Computed values

compound & space group & case & method & heat of formation [eV/atom] \\
\hline
GdTi0.875Ga0.125O3 & Pnma & random alloy & r2SCAN+U & -3.48 \\
wurtz-kesterite Ag$_2$ZnSiS$_4$ & - & - & r²SCAN & -0.61 \\
CaCo$_{1.5}$Ni$_{0.5}$Ge$_2$ & I4/mmm, tetragonal & random substitutional alloy & r²SCAN & -0.44 \\
CeNiSn & Pnma, orthorhombic & - & r²SCAN & -0.63 \\